r2SCAN predicts that a substrate-free layer, 1.03 nm thick, parallel to the (110) plane of PtAl (space group P2_13) (18 atomic planes, both surfaces ending in Al 0.65 Å above the adjacent Al/Pt plane as cut, [1-10] transport direction, at 300 K) (remark: not checked against measurements) has a ballistic conductance per width (Fermi level shifted by -0.2 eV) of 5.97 G₀/nm, a ballistic conductance per width (Fermi level shifted by -0.1 eV) of 5.67 G₀/nm, a ballistic conductance per width (Fermi level shifted by +0.1 eV) of 5.04 G₀/nm and a ballistic conductance per width (Fermi level shifted by +0.2 eV) of 4.84 G₀/nm.
r2SCAN+rVV10 on rescaled rev-vdW-DF2 geometries gives a subsurface O interstitial at the Ir(211) stepped surface (7 O* per cell, areal density 9.6 nm⁻², weakest-binding one moved to its minimum-energy site in the first 2.15 Å under the surface, other O* staying adsorbed) (remark: the same calculation in rev-vdW-DF2 missed its lab check on pure metals; metastable, as a structure with another adatom moved lies lower) an energy relative to O on the surface of 1.74 eV.
optB88-vdW//rev-vdW-DF2 gives the reaction TiCpCl3* → TiCpCl2* + Cl* on Si-terminated C54-TiSi2(111) (remark: the same calculation in rev-vdW-DF2 missed its lab check) an activation barrier from the adsorbed reactant of 0.53 eV and an energy of the transition state relative to the gas-phase reactant of -0.19 eV.
one-shot HSE06 on r2SCAN+rVV10 orbitals and geometries gives a freestanding ZrO2 membrane with (111) faces and 5 cation layers, derived from the monoclinic P21/c polymorph (with 2 NH in place of 2 O per face in a 49 Å² surface unit cell) (remark: this method missed its lab check; sensitive to the arrangement of H; the k-mesh can miss a band edge) an ionisation energy (from the bulk band edge, mean of both faces) of 7.02 eV.